First-principles data

YCuSe₂ (space group No. 12) (at 300 K) was studied in DFT-r2SCAN, where its cubic-to-harmonic force ratio in percent at classical thermal displacements equals 22, its percentage of the inverse lifetime of heat-carrying phonons due to four-phonon collisions equals 14 and its 100 × κ_C/(κ_P + κ_C) equals 6.
Within DFT-r2SCAN, NdCrOSe₂ (space group No. 12) (at 600 K) is found to have a cubic-to-harmonic force ratio in percent at classical thermal displacements of 22, a percentage of the inverse lifetime of heat-carrying phonons due to four-phonon collisions of 12 and a 100 × κ_C/(κ_P + κ_C) of 6.
Y₄N₂Te₂S (space group No. 12) (at 600 K) was studied in DFT-r2SCAN, where its cubic-to-harmonic force ratio in percent at classical thermal displacements equals 21, its percentage of the inverse lifetime of heat-carrying phonons due to four-phonon collisions equals 10 and its 100 × κ_C/(κ_P + κ_C) equals 8.
Ba₃Zr₂VO₉ (space group No. 12) (at 600 K) was studied in r2SCAN+U, where its cubic-to-harmonic force ratio in percent at classical thermal displacements equals 20, its percentage of the inverse lifetime of heat-carrying phonons due to four-phonon collisions equals 13 and its 100 × κ_C/(κ_P + κ_C) equals 31.
Ba₂AgAlS₄ (space group No. 14) (at 300 K) was studied in r2SCAN+rVV10, where its cubic-to-harmonic force ratio in percent at classical thermal displacements equals 20, its percentage of the inverse lifetime of heat-carrying phonons due to four-phonon collisions equals 19 and its 100 × κ_C/(κ_P + κ_C) equals 24.
Within DFT-r2SCAN, Bi4Si3O12 (space group I-43d) (at 600 K) is found to have a cubic-to-harmonic force ratio in percent at classical thermal displacements of 19, a percentage of the inverse lifetime of heat-carrying phonons due to four-phonon collisions of 19 and a 100 × κ_C/(κ_P + κ_C) of 38.
CaB₂C₂ (space group No. 140) (at 600 K) was studied in DFT-r2SCAN, where its cubic-to-harmonic force ratio in percent at classical thermal displacements equals 17, its percentage of the inverse lifetime of heat-carrying phonons due to four-phonon collisions equals 12 and its 100 × κ_C/(κ_P + κ_C) equals 3.
Within r2SCAN+rVV10, Rb2PoSe4 (space group C2/m) (at 300 K) is found to have a cubic-to-harmonic force ratio in percent at classical thermal displacements of 24, a percentage of the inverse lifetime of heat-carrying phonons due to four-phonon collisions of 10 and a 100 × κ_C/(κ_P + κ_C) of 10.
zircon-type ErVO₄ (at 600 K) was studied in DFT-r2SCAN, where its cubic-to-harmonic force ratio in percent at classical thermal displacements equals 19, its percentage of the inverse lifetime of heat-carrying phonons due to four-phonon collisions equals 12 and its 100 × κ_C/(κ_P + κ_C) equals 12.
Within r2SCAN+rVV10, monoclinic EuI₂ (at 300 K) is found to have a cubic-to-harmonic force ratio in percent at classical thermal displacements of 24, a percentage of the inverse lifetime of heat-carrying phonons due to four-phonon collisions of 9 and a 100 × κ_C/(κ_P + κ_C) of 19.
Within DFT-r2SCAN, YMgAlS4 (space group Imma) (at 300 K) is found to have a cubic-to-harmonic force ratio in percent at classical thermal displacements of 18, a percentage of the inverse lifetime of heat-carrying phonons due to four-phonon collisions of 7 and a 100 × κ_C/(κ_P + κ_C) of 5.
defect chalcopyrite ZnAl₂Se₄ (at 300 K) was studied in DFT-r2SCAN, where its cubic-to-harmonic force ratio in percent at classical thermal displacements equals 17, its percentage of the inverse lifetime of heat-carrying phonons due to four-phonon collisions equals 7 and its 100 × κ_C/(κ_P + κ_C) equals 1.
Within DFT-r2SCAN, ordered HgGeAs₀.₅P₁.₅ (space group No. 5) (at 300 K) is found to have a cubic-to-harmonic force ratio in percent at classical thermal displacements of 18, a percentage of the inverse lifetime of heat-carrying phonons due to four-phonon collisions of 21 and a 100 × κ_C/(κ_P + κ_C) of 3.
Mg₂ZnO₃ (space group No. 9) (at 300 K) was studied in DFT-r2SCAN, where its cubic-to-harmonic force ratio in percent at classical thermal displacements equals 19 and its percentage of the inverse lifetime of heat-carrying phonons due to four-phonon collisions equals 4.
Ca₂FeNbO₆ (space group No. 14) (at 300 K) was studied in r2SCAN+U, where its cubic-to-harmonic force ratio in percent at classical thermal displacements equals 15, its percentage of the inverse lifetime of heat-carrying phonons due to four-phonon collisions equals 9 and its 100 × κ_C/(κ_P + κ_C) equals 14.
Within DFT-r2SCAN, ordered Sr₀.₅Ca₀.₅TiGeO₅ (space group No. 4) (at 300 K) is found to have a cubic-to-harmonic force ratio in percent at classical thermal displacements of 15, a percentage of the inverse lifetime of heat-carrying phonons due to four-phonon collisions of 6 and a 100 × κ_C/(κ_P + κ_C) of 24.
SrAl2O4 (space group P21) (at 300 K) was studied in DFT-r2SCAN, where its cubic-to-harmonic force ratio in percent at classical thermal displacements equals 15, its percentage of the inverse lifetime of heat-carrying phonons due to four-phonon collisions equals 10 and its 100 × κ_C/(κ_P + κ_C) equals 21.
Within r2SCAN+rVV10, BaGd2Se4 (space group Pnma) (at 300 K) is found to have a cubic-to-harmonic force ratio in percent at classical thermal displacements of 19, a percentage of the inverse lifetime of heat-carrying phonons due to four-phonon collisions of 6 and a 100 × κ_C/(κ_P + κ_C) of 8.
Within r2SCAN+rVV10, CaBi₂Se₄ (space group No. 166) (at 600 K) is found to have a cubic-to-harmonic force ratio in percent at classical thermal displacements of 29, a percentage of the inverse lifetime of heat-carrying phonons due to four-phonon collisions of 14 and a 100 × κ_C/(κ_P + κ_C) of 15.
Within r2SCAN+rVV10, CrGeTe₃ (space group No. 148) (at 600 K) is found to have a cubic-to-harmonic force ratio in percent at classical thermal displacements of 24, a percentage of the inverse lifetime of heat-carrying phonons due to four-phonon collisions of 11 and a 100 × κ_C/(κ_P + κ_C) of 2.
CuNiAuO₄ (space group No. 74) (at 600 K) was studied in r2SCAN+U, where its cubic-to-harmonic force ratio in percent at classical thermal displacements equals 26, its percentage of the inverse lifetime of heat-carrying phonons due to four-phonon collisions equals 10 and its 100 × κ_C/(κ_P + κ_C) equals 13.
Within DFT-r2SCAN, CuRhAsO₆ (space group No. 163) (at 300 K) is found to have a cubic-to-harmonic force ratio in percent at classical thermal displacements of 13, a percentage of the inverse lifetime of heat-carrying phonons due to four-phonon collisions of 8 and a 100 × κ_C/(κ_P + κ_C) of 6.
B20 CoSi (space group No. 198) (at 600 K) was studied in DFT-r2SCAN, where its cubic-to-harmonic force ratio in percent at classical thermal displacements equals 19, its percentage of the inverse lifetime of heat-carrying phonons due to four-phonon collisions equals 7 and its 100 × κ_C/(κ_P + κ_C) equals 4.
Within r2SCAN+rVV10, CdGaSbTe (space group No. 160) (at 300 K) is found to have a cubic-to-harmonic force ratio in percent at classical thermal displacements of 20, a percentage of the inverse lifetime of heat-carrying phonons due to four-phonon collisions of 21 and a 100 × κ_C/(κ_P + κ_C) of 1.